parallel-stacked bilayer BN (Ab Bc registry) (out-of-plane pressure of 8 GPa, stacking labeled bottom to top, anions in uppercase) was studied in r2SCAN+rVV10 (remark: not checked against measurements), where its valence band maximum relative to the vacuum above (at K) equals -5.882 eV, its share of the valence band maximum on layer 1 from the bottom equals 100 %, its share of the valence band maximum on layer 2 from the bottom equals 0.00 %, its conduction band minimum relative to the vacuum above (at M) equals -0.922 eV, its share of the conduction band minimum on layer 1 from the bottom equals 31 % and its share of the conduction band minimum on layer 2 from the bottom equals 69 %.